Within r²SCAN with spin–orbit coupling, hole carriers in orthorhombic Zn3Ti2O7 (zinc titanium oxide) [Cmc2_1, no. 36] is found to have a Seebeck coefficient α for a doping density of 1e+18/cm³ at 300 K of 696 μV/K, a Seebeck coefficient α for a doping density of 1e+19/cm³ at 300 K of 498 μV/K, a Seebeck coefficient α for a doping density of 1e+20/cm³ at 300 K of 306 μV/K and a Seebeck coefficient α for a doping density of 1e+21/cm³ at 300 K of 154 μV/K.
Within r²SCAN+rVV10 and r²SCAN, tetragonal AgAl3As2Te2 [P-4m2, no. 115] (remark: signs depend on the cell's orientation) is found to have a d15 coefficient of 0.3 pC/N and a d31 coefficient of 0.7 pC/N.
Within r²SCAN with spin–orbit coupling, electrons in WTe2 [R3m] (remark: The undoped crystal's own electrons and holes change the coefficient by 10 μV/K or more up to 10¹⁹ per cm³ at 900 K, and the second set's often at heavier doping and lower temperature too. Those values hang on the gap, and on giving electrons and holes the same relaxation time. r2SCAN usually makes a gap too narrow. HSE06 gives these bands a gap of 0.96 eV) is found to have a Seebeck coefficient α for a doping density of 1e+18/cm³ at 900 K of -264 μV/K, a Seebeck coefficient α for a doping density of 1e+19/cm³ at 900 K of -495 μV/K, a Seebeck coefficient α for a doping density of 1e+20/cm³ at 900 K of -326 μV/K and a Seebeck coefficient α for a doping density of 1e+21/cm³ at 900 K of -147 μV/K.
monoclinic RhSbSe4 [C2/m, no. 12] was studied in r²SCAN+rVV10 (remark: without LO-TO splitting), where its highest phonon wavenumber at q = 0 (without LO–TO splitting) equals 261 1/cm.
Y2MoO3(SeO3)3 [P-1] was studied in DFT (r2SCAN), where its calculated E_gap equals 3.22 eV.
monoclinic La3YFe4O12 (lanthanum yttrium iron oxide) [Pm, no. 6] was studied in r²SCAN+U and HSE06 (remark: signs depend on the cell's orientation), where its piezoelectric stress constant (e11) equals -0.43 C/m2, its piezoelectric stress constant (e12) equals -0.02 C/m2, its piezoelectric stress constant (e13) equals 0.20 C/m2, its piezoelectric stress constant (e15) equals 0.01 C/m2, its piezoelectric stress constant (e24) equals -0.19 C/m2 and its piezoelectric stress constant (e26) equals -0.20 C/m2.
Within r²SCAN+U, BiCoRuO6 [P312] (at 300 K) is found to have a median heat-carrier MFP of 14 nm, a median speed of heat-carrying phonons of 2.4 km s⁻¹ and a median relaxation time of heat-carrying phonons of 6.7 ps.
tetragonal CaGe2N4Sr [I-4, no. 82] was studied in DFT (r2SCAN), where its static dielectric constant κ equals 14.6.
tetragonal P2S6Th [P4_2/m, no. 84] was studied in r²SCAN+rVV10, where its closest P–S contact distance equals 2.01 Å and its closest Th–S contact distance equals 2.82 Å.
Within HSE06 with spin–orbit coupling, hole carriers in monoclinic AuKO8S2 [C2/c, no. 15] (remark: The holes are so heavy that they may hop rather than move in bands, which the calculation assumes) is found to have a peak relaxation-time-normalized power factor at 300 K of 9.7 ×10¹⁰ W/(m K² s), a peak relaxation-time-normalized power factor at 600 K of 10 ×10¹⁰ W/(m K² s) and a peak relaxation-time-normalized power factor at 900 K of 9.3 ×10¹⁰ W/(m K² s).
orthorhombic Pd2Zn intermetallic [Pnma, no. 62] was studied in DFT (r2SCAN), where its phonon cutoff frequency equals 237 1/cm, its first moment of the normalized phonon density of states equals 144 1/cm, its Debye temperature from the first moment of the phonon density of states equals 277 K, its widest phononic band gap equals 0 1/cm, its zero-point vibrational energy equals 26.8 meV atom⁻¹ and its gravimetric heat capacity at constant volume (298 K) equals 0.257 kJ/(kg K).
monoclinic BaNi2S4 (barium nickel sulfide) [P2_1/m, no. 11] was studied in DFT (r2SCAN), where its phonon cutoff frequency equals 447 1/cm, its highest zone-center longitudinal optical phonon frequency equals 447 1/cm, its first moment of the normalized phonon density of states equals 227 1/cm, its Debye temperature from the first moment of the phonon density of states equals 435 K, its widest phononic band gap equals 35 1/cm and its zero-point vibrational energy equals 42.2 meV atom⁻¹.
hexagonal Ir6Sn5B2 (iridium tin boride) [P-62m, no. 189] was studied in DFT (r2SCAN), where its mean linear CTE at 300 K equals 8.7 ppm/°C, its mean CLTE, 300 K to 1000 K equals 9.3 ppm/°C, its fully quasi-harmonic thermal expansion coefficient at 300 K equals 9.3 ppm/°C, its electronic contribution to the thermal expansion coefficient equals 0.1 ppm/°C, its Grüneisen parameter γ at 300 K equals 2.15 and its (∂P/∂T)_V at 300 K equals 4.9 MPa/K.
Within r²SCAN+rVV10, tetragonal LiAgGa2Te4 (lithium silver gallium telluride) [I-4, no. 82] is found to have a phonon cutoff frequency of 338 1/cm, a highest zone-center longitudinal optical phonon frequency of 338 1/cm, a first moment of the normalized phonon density of states of 143 1/cm, a Debye temperature from the first moment of the phonon density of states of 275 K, a widest phononic band gap of 92 1/cm and a zero-point vibrational energy of 26.6 meV atom⁻¹.
Within DFT (r2SCAN), K2NiF4-type F4K2Zn is found to have an rms atomic displacement of potassium per Cartesian direction at 298 K of 0.124 Å, an rms atomic displacement of zinc per Cartesian direction at 298 K of 0.088 Å and an rms atomic displacement of fluorine per Cartesian direction at 298 K of 0.130 Å.
Within DFT (r2SCAN), orthorhombic CdCu2S2Se2Sn [Fmm2, no. 42] (at 300 K) is found to have a cubic anharmonic force as a percentage of the harmonic force at classical thermal displacements of 23, a four-phonon scattering as a percentage of all scattering of heat-carrying phonons of 19 and a percentage contribution of tunneling to thermal conductivity of 2.